Calculated properties

Task: estimate the r²SCAN+rVV10 result for the reaction HfCp(NMe2)3 → Hf(C5H5)(NMe2)2* + NMe2* (HfCp(NMe2)3 = (cyclopentadienyl)tris(dimethylamido)hafnium) at a full inhibitor layer of (dimethylamino)dimethyl(octyl)silane (bound by SiMe2(nOct)(NMe2) → SiC12H28N* + ½ H2; 1.3 per nm²) on pristine Cu(111) (1.48 nm² cell) (remark: not checked against measurements; an unconfirmed saddle).
Answer: ΔE‡ relative to the separated reactants 1.74 eV, activation barrier from the adsorbed state 2.51 eV and change in transition-state energy on inhibition, inhibited minus uninhibited, most favourable site on each surface 2.51 eV

Q: What does rev-vdW-DF2//r²SCAN+rVV10 give for the reaction Mo(CO)6 → Mo(CO)5* + CO* at a full inhibitor layer of methanesulfonic acid (bound by MeSO3H → CH3SO3* + ½ H2; 5.6 per nm²) on bare TiN(100) (1.78 nm² cell) (remark: not checked against measurements; from a constrained structure, not a true saddle; its electronic state is in doubt)?
A: The ΔE‡ relative to the separated reactants is 6.98 eV, the activation barrier from the adsorbed state is 7.27 eV and the change in transition-state energy on inhibition, inhibited minus uninhibited, most favourable site on each surface is 7.55 eV.

Q: What does r²SCAN+rVV10 give for the reaction [C4H9S]* + ZrCl4 → Cl* + [C4H9S]ZrCl3 at a full inhibitor layer of butanethiol (bound by BuSH + OH* → C4H9S* + H2O; 3.3 per nm²), less one molecule per cell, on a-HfO2 with an OH site density of 6.7 sites/nm² (1.19 nm² cell) (remark: not checked against measurements; from a constrained structure, not a true saddle; one patch of a glass that a learned potential made)?
A: The ΔE‡ relative to the separated reactants is -1.21 eV and the activation barrier from the adsorbed state is 0.49 eV.

Q: What does r²SCAN+rVV10 give for the reaction Ru(EtCp)2 → C14H17Ru* + H* (by C-H scission; Ru(EtCp)2 = bis(ethylcyclopentadienyl)ruthenium) at a full inhibitor layer of (dimethylamino)trimethylsilane (bound by SiMe3(NMe2) → SiC5H14N* + ½ H2; 2.2 per nm²), less one molecule per cell, on bare Ru(10-10) (0.92 nm² cell) (remark: not checked against measurements; r2SCAN+rVV10's magnetism here may be an artefact)?
A: The ΔE‡ relative to the separated reactants is -0.66 eV, the change in transition-state energy on inhibition, inhibited minus uninhibited, most favourable site on each surface is 2.84 eV and the energy change of reaction from isolated reactants to adsorbed products is -1.74 eV.

Task: estimate the HSE06-D3(BJ)//r²SCAN+rVV10 result for the reaction O-H* + MoO2Cl2 → O-MoO2Cl* + HCl at a full inhibitor layer of (dimethylamino)dimethyl(octyl)silane (bound by SiMe2(nOct)(NMe2) + H* → SiC10H23* + C2H7N; 2.8 per nm²), less one molecule per cell, on a-SiO2 with an OH site density of 4.1 sites/nm² (1.45 nm² cell) (remark: not checked against measurements; one patch of a glass that a learned potential made; the reference layer relaxed to a lower form; the slab has a lower form).
Answer: ΔE‡ relative to the separated reactants 0.22 eV, activation barrier from the adsorbed state 0.99 eV, energy change of reaction from isolated reactants to adsorbed products 0.11 eV and net reaction energy with reactants and products at infinite separation 0.06 eV

Q: What does r²SCAN+rVV10 give for the reaction [C4H9S]* + SiH3(NSi2H6) → NSi2H6* + [C4H9S]SiH3 at a full inhibitor layer of butanethiol (bound by BuSH → C4H9S* + ½ H2; 6.1 per nm²), less one molecule per cell, on pristine W(110) (1.48 nm² cell) (remark: not checked against measurements; the reference layer relaxed to a lower form; the top may be a constrained point on the way into the layer)?
A: The ΔE‡ relative to the separated reactants is 0.92 eV.